## Ag2ZnGa2S5 [Cm], -1.5% biaxial strain in the (001) plane
PBEsol results
V/N: 20.3 A^3/atom

## CdGa4Sb4S [R3m], +2.4% uniaxial strain along [11-20], other dimensions held
HSE06 results
computed smallest valence-to-conduction band gap at the same k-point: 0.595 eV
energy relative to the unstrained structure: 4.720 meV/atom
uniaxial stress (tension positive): 2.365 GPa

## inverse Heusler Mn2CoSi
r2SCAN results
remark: doubtful
N(E) within ~0.2 eV of EF: 0.455 states/eV per atom
⟨vF⟩: 2.638 10⁵ m/s
near-EF spin polarization: 100 %
Voigt–Reuss–Hill shear modulus: 117.1 GPa
Hill-averaged Young's modulus: 284.3 GPa
elastic modulus C11: 288.6 GPa

## MnNi6 [R-3m]
PBEsol+DMFT results
largest long-lived d-shell local moment in the paramagnetic state: 2.948 Bohr magnetons
maximum equal-time d-shell moment: 3.270 Bohr magnetons

## Ta4MgC2As [P-6m2]
PET-OMat-S (machine-learned potential) results
Voigt–Reuss–Hill shear modulus: 91.57 GPa
Hill-averaged Young's modulus: 225.2 GPa
elastic modulus C11: 273.8 GPa
elastic modulus C12: 64.96 GPa
elastic modulus C13: 82.99 GPa
elastic modulus C33: 241.8 GPa

## GaAlSTeSe [P1], -1% biaxial strain in the (100) plane
rSCAN results
computed VBM–CBM gap: 2.33 eV

## K2PbBr4 [C2/m]
HSE06 results
computed smallest valence-to-conduction band gap at the same k-point: 3.880 eV

## Pb2HfS4 [Pbam]
r2SCAN results
mass per unit volume: 6.791 g/cm3
⟨dNN⟩: 2.619 Å
unit cell dimension a: 7.419 Å
b lattice parameter: 12.35 Å
length of lattice vector c: 3.848 Å
average distance from the Pb site to its 7 nearest neighbors: 3.085 Å